Simulation summary

When the (11-20) surface of LaYBi2 in R-3m (11.3 Å film) is calculated with DFT (LDA), the density of states N(E) averaged over approximately E_F ± 0.2 eV is 0.405 states/eV per atom. When the (110) surface of CaZn2Al2 in P4/nmm (4.1 Å film) is calculated with DFT-r2SCAN, the density of states N(E) averaged over approximately E_F ± 0.2 eV is 0.484 states/eV per atom. We ran DFT-PBEsol on the (100) surface of YTiGe in I4/mmm (8.0 Å film) and found that its density of states N(E) averaged over approximately E_F ± 0.2 eV is 1.173 states/eV per atom, its spin polarization near E_F is 2.33 % and its maximum site-projected spin moment is 0.930 μ_B. When a (101) slab of Ba₅MgSr₄ in P4/mmm (17.2 Å thick) is calculated with DFT-PBEsol, the density of states N(E) averaged over approximately E_F ± 0.2 eV is 1.610 states/eV per atom. When a (101̄1) slab of Ta₆Zn₇ in R3̄m (12.8 Å thick) is calculated with N12, the density of states N(E) averaged over approximately E_F ± 0.2 eV is 0.755 states/eV per atom. When a (112̄0) slab of iridium monoboride in P6̄m2 (13.6 Å thick) is calculated with DFT-HSE06, the density of states N(E) averaged over approximately E_F ± 0.2 eV is 0.297 states/eV per atom. When a (112̄0) slab of AgGe₂La₂Pd in P6̄m2 (8.8 Å thick) is calculated with DFT-PBEsol, the density of states N(E) averaged over approximately E_F ± 0.2 eV is 0.814 states/eV per atom. We ran DFT-r2SCAN on a (100) slab of Co₄Ir₅ in I4/mmm (7.8 Å thick) (remark: not the ground state) and found that its density of states N(E) averaged over approximately E_F ± 0.2 eV is 1.054 states/eV per atom, its spin polarization near E_F is -8.01 % and its maximum site-projected spin moment is 2.152 μ_B. We ran DFT-r2SCAN on the (100) surface of Mg3ZnGa4 in Immm (4.5 Å film) (remark: doubtful) and found that its density of states N(E) averaged over approximately E_F ± 0.2 eV is 0.484 states/eV per atom. We ran DFT-PBEsol on a (100) slab of CaGaGeRh₂ in P4/nmm (8.3 Å thick) and found that its density of states N(E) averaged over approximately E_F ± 0.2 eV is 0.462 states/eV per atom. We ran DFT (LDA) on a (110) slab of rocksalt neodymium nitride (8.8 Å thick) and found that its density of states N(E) averaged over approximately E_F ± 0.2 eV is 5.092 states/eV per atom, its spin polarization near E_F is 99.03 % and its maximum site-projected spin moment is 3.110 μ_B. We ran DFT (LDA) on a (100) slab of ordered Sn₀.₅Ge₃.₅C in I4̄m2 (5.6 Å thick) (remark: doubtful: the cells may differ in a second way, such as a distortion that only some of them made, so their differences needn't come from the stated change) and found that its density of states N(E) averaged over approximately E_F ± 0.2 eV is 0.361 states/eV per atom. When a (010) slab of Ca₅LaN₄ in C2/m (5.4 Å thick) is calculated with DFT-HSE06, the density of states N(E) averaged over approximately E_F ± 0.2 eV is 0.250 states/eV per atom. We ran DFT-PBEsol on a (100) slab of In₈Sn₃ in C2/m (5.1 Å thick) and found that its density of states N(E) averaged over approximately E_F ± 0.2 eV is 0.546 states/eV per atom. When the (001) surface of Sc6Ag5Sn in Immm (21.7 Å film) is calculated with DFT-PBEsol, the density of states N(E) averaged over approximately E_F ± 0.2 eV is 0.996 states/eV per atom. We ran DFT-r2SCAN on a (010) slab of Co₆TaTi₅ in Cmmm (12.5 Å thick) (remark: doubtful) and found that its density of states N(E) averaged over approximately E_F ± 0.2 eV is 0.668 states/eV per atom, its spin polarization near E_F is 45.50 % and its maximum site-projected spin moment is 1.424 μ_B.